Calculated properties

| formula | system | theory | remark | result |
|---|---|---|---|---|
| antipolar Pbca phase of Hf0.5Zr0.5O2 with 12.5% of the cations replaced by La, another 6.25% by Ce and 3.12% of the O atoms removed for charge compensation | relaxed lattice parameters and positions (zero stress), one Hf13Zr13La4Ce2O62 SQS, no configurational averaging | r2SCAN+rVV10 | the antipolar phase is strongly distorted | mean Bader charge of La 2.15 e; mean Bader charge of Hf 2.72 e; mean Bader charge of Zr 2.68 e; mean Bader charge of Ce 2.40 e; mean Bader charge of O -1.35 e |
| P42/nmc tetragonal HfO2 containing 6.25% lanthanum and 3.12% tungsten on the metal sites | relaxed lattice parameters and positions (zero stress), one Hf29La2WO64 SQS, no configurational averaging | r2SCAN+rVV10 | the tetragonal cell is distorted, and is tetragonal only on average | mean Bader charge of La 2.16 e; mean Bader charge of Hf 2.73 e; mean Bader charge of W 3.09 e; mean Bader charge of O -1.35 e |